Computed values

| Formula | Case | Functional | Remark | net Si growth per cycle at 100 °C [atoms/nm²] | net Ti growth per cycle at 100 °C [atoms/nm²] | net Si growth per cycle at 200 °C [atoms/nm²] | net Ti growth per cycle at 200 °C [atoms/nm²] |
|---|---|---|---|---|---|---|---|
| three-pulse thermal ALD process for Ti5Si3 with Ti(CH3)Cl3 first, SiCl4 second and H2 third on Si- and Ti-co-terminated Ti5Si3(0001) | doses: 10 Pa for 2 s then 100 Pa for 10 s then 100 Pa for 10 s, with 5 s purges | a mean-field microkinetic model on optB88-vdW//rev-vdW-DF2 (worse than guessing on published processes) | this model missed its lab check; growth from the precursor alone may be false; the model has no sink for the precursor's carbon, so any that stays limits growth; some by-products' volatility is assumed; saturation is unsure, as dense layers rebuild the surface; no growth of Ti5Si3, with solid TiC favoured; that may be false, as this functional puts deposition too far uphill | 0.00 | 0.00 | -0.014 | -0.021 |